Simulation summary

formula; space group; theory; mean bond length between the Zn site and its 4 nearest neighbours [angstrom]
Zn₆S₂Te₃Se; Cm, #8; PBEsol; 2.502
Au₂ZnSnS₃Te; Cm, #8; r2SCAN; 2.445
K₂CaZn₂Te₄; C2/m, #12; r2SCAN; 2.707
AgZnInSe₃; Cm, #8; r2SCAN; 2.467